Compound	System	Functional	Remark	Result
the gas-phase protolysis Sn(CH3)I3 + HI → SnI4 + CH4	-	PBE0-D3(BJ)//ωB97X-D3(BJ)	the same calculation in ωB97M-V missed its lab check on activation energies	activation enthalpy at 298 K (from separated reactants, singlet path) 123.6 kJ/mol
reaction SiH3CH3* → CH3* + SiH3* on Ni/Si-terminated NiSi(111) precovered with 1.9 (EtCp) per nm²	1.54 nm² surface supercell	harmonic transition-state theory on optB88-vdW//rev-vdW-DF2	the same calculation in rev-vdW-DF2 missed its lab check on clean surfaces' barriers; only an estimate, as no saddle converged	log10 of the forward rate constant in s⁻¹ (200 °C) 1.3; log10 of the forward rate constant in s⁻¹ (300 °C) 3.1; log10 of the forward rate constant in s⁻¹ (400 °C) 4.3; log10 of the backward rate constant in s⁻¹ (300 °C, per site at unit coverages) -8.1; log10 of the reaction probability per collision from the gas (300 °C, if the layer doesn't block it) -10.1
Zn(C2H5)2(ads) → Zn(C2H5)(ads) + C2H5(ads) on Zn-covered Ru(0001), initial Zn coverage 15.7 atoms nm⁻²	1.02 nm² surface supercell	harmonic transition-state theory on RPBE//rev-vdW-DF2	may be too fast, as any rise to the separated fragments isn't counted	log10 of the reaction probability per collision from the gas (300 °C) -11.3
the gas-phase protolysis Nb((CH3)3CN)(N(CH3)2)3 + H2O2 → Nb((CH3)3CN)(N(CH3)2)2(OOH) + HN(CH3)2	-	PW6B95-D3(BJ)//ωB97X-D3(BJ)	the same calculation in ωB97M-V missed its lab check on activation energies; part of the path wasn't followed, so the barrier may be higher	activation enthalpy at 298 K (from separated reactants, singlet path) -29.5 kJ/mol